GaAlSe3 (space group #9)
functional: r²SCAN+rVV10
rms displacement at 298 K (Ga, a): 0.105 Å
rms displacement at 298 K (Ga, b): 0.106 Å
rms displacement at 298 K (Ga, c): 0.102 Å
rms displacement at 298 K (Al, a): 0.103 Å
rms displacement at 298 K (Al, b): 0.103 Å
rms displacement at 298 K (Al, c): 0.098 Å

La2Ni15Au2 (space group #166)
functional: r²SCAN + spin-orbit coupling
orbital moments (spins along c, La): -0.012 μB
orbital moments (spins along c, Au): 0.018 μB
orbital moments (spins along a, La): -0.007 μB
orbital moments (spins along a, Au): 0.009 μB

KCu2(SO4)2(OH)2 (space group #12)
functional: r2SCAN meta-GGA
electron density of states mass: 7.7 m_e
effective density of conduction states at 300 K: 5.4e+20 per cm³
distance to the conduction bottom of the other spin: 0.10 eV
hole mass: 4.6 m_e
hole density of states mass: 3.0 m_e
effective density of valence states at 300 K: 1.3e+20 per cm³

MoSeS (space group P-6m2)
functional: r²SCAN + spin-orbit coupling
remark: The undoped crystal's own electrons and holes change the coefficient by 10 μV/K or more up to 10¹⁸ per cm³ at 600 K and up to 10¹⁹ at 900 K, and the second set's often at heavier doping and lower temperature too. Those values hang on the gap, and on giving electrons and holes the same relaxation time. r2SCAN usually makes a gap too narrow. HSE06 gives these bands a gap of 0.97 eV
undoped conductivity over relaxation time (a, 300 K): 1.5e-05 ×10¹⁸ per Ω m s
undoped conductivity over relaxation time (c, 300 K): 3.9e-06 ×10¹⁸ per Ω m s
undoped conductivity over relaxation time (c, 600 K): 0.0041 ×10¹⁸ per Ω m s

KHgAlBr4 (space group Imma)
functional: r²SCAN+rVV10
field gradient Vzz (Hg): -2.96 ×10²¹ V/m²
field gradient's asymmetry (Hg): 0.74

MgRhAu2 (space group #139)
functional: r2SCAN meta-GGA
field gradient Vzz (Au): 2.01 ×10²¹ V/m²
field gradient's asymmetry (Au): 0.00
quadrupole coupling size (Au): 26.6 MHz
highest NQR line (Au): 13.3 MHz

Na2LiHgF6 (space group P1)
functional: r2SCAN meta-GGA
field gradient Vzz (Hg): -15.8 ×10²¹ V/m²
field gradient's asymmetry (Hg): 0.16

AgNiS2 (space group R-3m)
functional: r²SCAN + spin-orbit coupling
magnetic anisotropy constant: -0.15 MJ/m³
magnetic anisotropy energy: -0.066 meV per magnetic atom

Tl2U2HfSe6 (space group C2/m)
functional: r²SCAN+rVV10 shifted to the HSE06 gap
direct absorption at 589 nm: 13 per μm

CoPt6Cu (space group Fm-3m)
functional: r2SCAN meta-GGA
mean Bader charge (Co): 0.78 e
mean Bader charge (Pt): -0.22 e
mean Bader charge (Cu): 0.51 e

TbVO3 (space group P21/c)
functional: r²SCAN+U
elastic constant (C44): 98.6 GPa
elastic constant (C55): 115 GPa
elastic constant (C66): 85.3 GPa
elastic constant (C15): 12.7 GPa
elastic constant (C25): -6.5 GPa
elastic constant (C35): 1.6 GPa

Ba2EuBiO6 (space group #2)
functional: r2SCAN meta-GGA
sizes of spin moments (with spin-orbit coupling, Eu): 5.88 μB

AuSb2Se (space group #47)
functional: r2SCAN meta-GGA
field gradient Vzz (Au): 11.1 ×10²¹ V/m²
field gradient's asymmetry (Au): 0.23
quadrupole coupling size (Au): 147 MHz
highest NQR line (Au): 74.1 MHz

InAl2Sb3 (space group #9), v_Sb, position 4a, x/a = 0.13, y/b = 0.09, z/c = 0.39
functional: DD-RSH-CAM
remark: further charges may be stable
transition level above valence band (+1/-1): 0.52 eV
transition level below conduction band (+1/-1): 1.14 eV
transition level above valence band (-1/-3): 1.29 eV
transition level below conduction band (-1/-3): 0.38 eV

IrZn4 (space group #87), recoil-free γ-ray resonance absorption by iridium-193
functional: r2SCAN meta-GGA
quadrupole splitting (Ir): 1.75 mm/s
field gradient Vzz (Ir): 11.4 ×10²¹ V/m²
field gradient's asymmetry (Ir): 0.00

BaZrF6 (space group P21/c), holes
functional: r²SCAN + spin-orbit coupling
remark: The holes are so heavy that they may hop rather than move in bands, which the calculation assumes
highest power factor over relaxation time (300 K): 6.4 ×10¹⁰ W/(m K² s)
highest power factor over relaxation time (600 K): 6.4 ×10¹⁰ W/(m K² s)
highest power factor over relaxation time (900 K): 5.8 ×10¹⁰ W/(m K² s)